Simulation summary

r²SCAN's bands with HSE06's correction to the gap (without spin-orbit coupling) run on iron aluminum silicide Fe₃Al₂Si₃ in P1̄, #2, temperature: 300, doping: 20 finished: calculated E_CBM − E_VBM of the bands used (negative for an overlap) = 1.00 eV